Within B2GP-PLYP-D3(BJ)//ωB97X-D3(BJ), gaseous Cr(PF3)⁻ (sextet, anion of: (trifluorophosphine)chromium) (remark: the quartet is spin-contaminated, so the true gap may differ much) is found to have a ΔE_elec (quartet − sextet) of 0.46 eV.
Within DFT-r2SCAN, an O atom (bonded to 3 In and 1 Ga; 3.31 Å from the defect) at interstitial H (charge -1; as H on metal; nearest metals Ga at 1.6 Å, Ga at 2.1 Å, Ga at 3.1 Å, In at 3.2 Å and In at 3.2 Å) in amorphous In-Ga-Zn oxide (In:Ga:Zn = 3:1:1) (remark: such values missed their lab check; a learned potential made the glass; usually not the lowest form at this charge) is found to have an electric quadrupole coupling constant C_Q of the O-17 nucleus of 2.77 MHz and a quadrupolar asymmetry of 0.51.
Within transition-state theory on r2SCAN+rVV10, the reaction Si(nPr)Cl3 → SiC3H7Cl* + Cl* + Cl* (in which further bonds part too; Si(nPr)Cl3 = trichloro(propyl)silane) on bare (0001) face of ruthenium (1.01 nm² surface unit cell, gas-phase pressure of 10 Pa) (remark: this method missed its lab check on sticking probabilities) is found to have an Arrhenius activation energy for reaction from the adsorbed state (250 °C) of 0.35 eV, a log10 A (s⁻¹), reaction from the adsorbed state, 250 °C of 12.4, a log10 of the forward rate constant from the adsorbed state (s⁻¹) at 250 °C of 9.0 and a log10 γ (γ = reaction probability per collision) at 250 °C of 0.0.
NiSi(111) with a mixed Ni/Si surface termination, covered by an acac adlayer (1.16 nm² cell, acac: acetylacetonate) was studied in r2SCAN+rVV10//rev-vdW-DF2 (remark: not checked against measurements; a wider cell binds a lone adsorbate more strongly), where its integral formation energy per adsorbate at 0.9 nm⁻² coverage, vs. CH₄(g), H₂O(g) and H₂(g) equals 3.64 eV.
Hf adatom on a free-standing GaS monolayer containing a single top-layer S vacancy was studied in rev-vdW-DF2 on r2SCAN+rVV10 geometries (remark: the same calculation in r2SCAN+rVV10 missed its lab check), where its E_bind at the most favourable binding site, free-atom reference, positive when bound equals 5.92 eV, its transition-state energy for penetration relative to the free atom equals -2.44 eV, its lowest-energy-site energy with respect to an adatom on the pristine monolayer equals -4.73 eV and its energy at the top of the pass-through path measured from the adatom state on the pristine monolayer equals -1.26 eV.
electron-impact cracking of ZnF(NH₂) gas to ZnF⁺ + NH₂ + 2e⁻ was studied in ωB97M-V//ωB97X-D3(BJ) (remark: not checked against measurements), where its thermochemical threshold at 0 K equals 12.91 eV.
Within HSE06 (partly with r2SCAN force constants) + T-matrix and Boltzmann transport, Sb_Al in 2H-AlN (q = -2, without phonon-carrier scattering, orientational average) (remark: the same calculation in r2SCAN missed its lab check on dopants that give free carriers; the defect's scattering is probably a little low; rough, as it's largely extrapolated to long waves; from a small supercell, whose images affect the defect strongly) is found to have a lattice part of the thermal conductivity at 300 K with 1 × 10²¹ defects per cm³ of 22.5 W m⁻¹ K⁻¹.
Within PBE0-D3(BJ)//ωB97X-D3(BJ), the gas-phase protolysis Ru(EtCp)(dmpd) + CH3OH → Ru(CH3O)(dmpd) + EtCpH (EtCpH: 1-ethylcyclopentadiene, dmpd: 2,4-dimethylpentadienyl) (remark: the same calculation in ωB97M-V missed its lab check on transition metals' reaction enthalpies) is found to have a H(products) − H(reactants) at 298 K of 208.1 kJ mol⁻¹.